crystal & symmetry & system & theory & remark & result & experiment \\
\hline
GeSbTe3 & P21/m & - & SOGGA & doubtful & electronic DOS in a window of about ±0.2 eV centered on the Fermi energy 0.559 states/eV per atom & - \\
Hf$_{12}$ZrAl$_3$ & P4/mmm, no. 123 & $\mathrm{C_{i}}^{0}$, supercell size: 32 atoms & r2SCAN & - & electronic DOS in a window of about ±0.4 eV centered on the Fermi energy 0.876 states/eV per atom & - \\
MgGeP$_2$ & I-42d, no. 122 & - & HSE06 & - & calculated largest spacing between adjacent energy levels near the Fermi level 2.125 eV; calculated electronic gap between occupied and empty levels 2.125 eV & MgGeP2 (sphalerite, F-43m): band gap 2.0 eV \\
Ca$_2$ScAg$_3$ & P4/mmm, no. 123 & - & WC+SOC & - & electronic DOS in a window of about ±0.4 eV centered on the Fermi energy 0.746 states/eV per atom & - \\
KInTe$_2$ & I4/mcm, no. 140 & $\mathrm{V_{K}}^{0}$, supercell size: 32 atoms & mBEEF & - & largest atomic spin magnetic moment 0.037 Bohr magnetons & - \\
PtPd$_3$In$_4$ & R-3m, no. 166 & - & r²SCAN-L & - & electronic DOS in a window of about ±0.4 eV centered on the Fermi energy 0.362 states/eV per atom & - \\
chalcopyrite AgGaSe$_2$ & - & $\mathrm{Sn_{Ga}}$, sublattice concentration 1/8 & LDA & doubtful: it includes the strain energy of another functional's geometry & energy of substitution 1.38 eV & - \\
Nb5Si3 & P63/mcm & Sb substituting for Si, 1 in 12 & PBEsol & - & energy of substitution 1.46 eV & - \\
Ca$_4$AuSnN$_2$(010) slab & Amm2, no. 38 & d$_{slab}$ = 5.2 Å & optB88-vdW & doubtful: it includes the strain energy of another functional's geometry & surface energy per unit area 1.23 J/m^2 & - \\
ordered In$_{0.6}$Ga$_{0.4}$As$_{0.6}$P$_{0.2}$Sb$_{0.2}$ & Cm, no. 8 & - & PBEsol & - & excess enthalpy over a mechanical mixture of R3m In$_3$Ga$_2$P$_4$Sb and R3m In$_3$Ga$_2$As$_4$Sb 8.746 meV atom⁻¹ & - \\
YAlGeO$_5$ & Pbam, no. 55 & $\mathrm{Si_{Ge}}$, sublattice concentration 1/4 & BLYP & doubtful: it includes the strain energy of another functional's geometry & energy of substitution -3.37 eV & - \\
Ca$_2$Ni$_3$AlSi$_4$ & P-4m2, no. 115 & $\mathrm{V_{Ni}}^{0}$ (5-fold site), supercell size: 30 atoms & r²SCAN+rVV10 & - & electronic DOS in a window of about ±0.4 eV centered on the Fermi energy 0.384 states/eV per atom & - \\